Simulation summary

compound & symmetry & system & functional & result & observed \\
\hline
CdIn & Cmcm & - & r2SCAN, for the best-conducting or the mean polarisation & ħω_p of the lowest plasmon (most conductive polarisation or polarisation average) 9.58 eV & - \\
Ba$_{3}$Be$_{4}$Si$_{4}$B$_{4}$O$_{21}$ & Pmn2$_{1}$ & - & r2SCAN meta-GGA & ε$_{s}$ 9.2 & - \\
Pt2BiS & P4/nmm & - & r2SCAN meta-GGA & net magnetic moment μ 0.00 μB per atom & - \\
Mg$_{2}$Pt$_{3}$O$_{8}$ & R$\bar{3}$m & - & DD-r2SCANH with spin-orbit coupling & DD-r²SCANH direct–fundamental gap difference E$_{g}$,dir − E$_{g}$ 0.01 eV & - \\
ScSbTe3 & R3m & temperature: 300 & Boltzmann equation in PET-OMAD, on a structure that the potential relaxed and DFT didn't & proportion of lattice thermal conductivity due to interband phonon tunnelling at 300 K (Boltzmann transport, machine-learned interatomic potential) 2.44 %; MLIP-BTE ratio of four-phonon to total scattering for heat-conducting modes at T = 300 K 8.6 %; MLIP-BTE mean free path Λ$_{50}$ at 50% thermal conductivity accumulation at 300 K 22.1 nm; phonon thermal conductivity along a at 300 K from the BTE with MLIP force constants 2.91 W m⁻¹ K⁻¹; bb component of the lattice thermal conductivity tensor at 300 K (BTE with MLIP force constants) 2.91 W m⁻¹ K⁻¹; lattice thermal conductivity κ$_{L}$ in the c direction at 300 K from the phonon BTE with a machine learning interatomic potential 1.16 W m⁻¹ K⁻¹ & - \\
RhAsSe & P2$_{1}$3 & - & r2SCAN meta-GGA & density 8.02 g/cc; formation energy with respect to competing phases 10 meV per atom; cohesive energy 4.28 eV/atom & RhAsSe (pyrite type, Pa-3): density 8.16 g/cm³ (298 K, X-ray density) \\
HfTaN & P3m1 & spin-orbit: if heavy & the Boltzmann equation for a metal (on r2SCAN's electron-phonon coupling, with PBEsol's spin-orbit correction) & r2SCAN electron-phonon resistivity at 300 K, SOC-corrected where applicable 21.55 μΩ cm; electrical resistivity due to phonon scattering at 300 K in the direction of highest conductivity (r²SCAN plus any spin-orbit coupling correction) 15.53 μΩ cm; ρ$_{max}$/ρ$_{min}$ over directions (r2SCAN, SOC-corrected where applicable) 1.72; electronic mean free path ℓ at T = 300 K from r²SCAN, with any spin–orbit coupling correction included 13.9 nm; Drude relaxation time at 300 K 20.2 fs; r2SCAN square-wire resistivity ρ (w = 8 nm, T = 300 K, any SOC correction included) 42.2 μΩ cm & - \\
SrTaN$_{2}$ & R$\bar{3}$m & - & DFT (PBEsol) & net magnetic moment μ 0.00 μB per atom & - \\
AgCuSb2Se4 & P21/m & - & r2SCAN with the gap of HSE06, with independent particles & maximum principal index of refraction at λ = 1550 nm 3.82 & - \\
2H-MoS2 & P63/mmc & - & rev-vdW-DF2 & net magnetic moment μ 0.00 μB per atom & - \\
Mg2Ti3Rh2AuIn3 & I-4m2 & - & r2SCAN meta-GGA & G 46 GPa; tensile modulus 122 GPa & - \\
double perovskite barium magnesium tungstate & - & - & r2SCAN meta-GGA & net magnetic moment μ 0.00 μB per atom & - \\